* orthorhombic B$_{2}$PSb in Pmc2$_{1}$, No. 26: PBEsol formation energy 0.05 eV per atom
* rhombohedral Ga$_{2}$SSe$_{2}$ in R3m, No. 160: LDA (remark: doubtful: it includes the strain energy of another functional's geometry) formation energy -0.54 eV per atom
* Y2CuAgO4 in P-6m2: r2SCAN formation energy -2.59 eV per atom
* YPt2B2 in Fddd: r2SCAN formation energy -0.68 eV per atom
* cubic YNi$_{2}$ in Fd-3m, No. 227: SevenNet-l3i5 (machine-learned potential) formation energy -0.44 eV per atom
* Ir3RuTe8 in R-3: SevenNet-0 (machine-learned potential) formation energy -0.33 eV per atom
* cubic LiHfIrGe in F-43m, No. 216: HSE06 formation energy -0.91 eV per atom
* L12 AuCu$_{3}$: HSE06 (remark: doubtful: it includes the strain energy of another functional's geometry) formation energy -0.06 eV per atom [measured: formation enthalpy -26.8 kJ/mol, or -0.0694 eV/atom (L12)]
* rhombohedral Ga$_{5}$Al$_{3}$N$_{4}$As$_{4}$ in R3m, No. 160: r2SCAN formation energy -0.35 eV per atom
* NaPtTl2F6 in I4/mmm: PBEsol formation energy -1.69 eV per atom
* tetragonal SrLaRu$_{2}$Pb$_{2}$ in P4mm, No. 99: HSE06 formation energy -0.31 eV per atom
* Y4HfAu5 in P4/mmm: HSE06 (remark: doubtful: it includes the strain energy of another functional's geometry) formation energy -0.80 eV per atom